Simulation summary

Task: estimate the transition-state theory on HSE06-D3(BJ)//r2SCAN+rVV10 result for the reaction [C2H3O2]* + Hf(NO3)4 → NO3* + [C2H3O2]Hf(NO3)3 at a full inhibitor layer of acetic acid (bound by AcOH + OH* → C2H3O2* + H2O; 3.4 per nm²) on amorphous SiO2 with 4.1 OH per nm² (1.45 nm² cell, gas at 10 Pa) (remark: not checked against measurements; an unconfirmed saddle; one patch of a glass that a learned potential made; the slab has a lower form; with estimated vibrations).
Answer: log10 of the net rate per site in s⁻¹ at 150 °C, ignoring competing reactions -12.3, log10 of the net rate per site in s⁻¹ at 250 °C, ignoring competing reactions -10.7 and log10 of the net rate per site in s⁻¹ at 350 °C, ignoring competing reactions -9.5

Task: estimate the transition-state theory on optB88-vdW//r2SCAN+rVV10 result for the reaction Ta(NMe2)5 → Ta(NMe2)4* + NMe2* (Ta(NMe2)5 = pentakis(dimethylamido)tantalum) at a full inhibitor layer of aniline (bound by aniline → C6H6N* + ½ H2; 1.9 per nm²) on bare Ru(0001) (1.57 nm² cell, gas at 10 Pa) (remark: not checked against measurements; a product has no bond to the surface, and might desorb; the product can fall back, so it assumes a further step that takes 1 s; with estimated vibrations).
Answer: log10 of the net rate per site in s⁻¹ at 150 °C, ignoring competing reactions -16.2, log10 of the net rate per site in s⁻¹ at 250 °C, ignoring competing reactions -14.4 and log10 of the net rate per site in s⁻¹ at 350 °C, ignoring competing reactions -14.0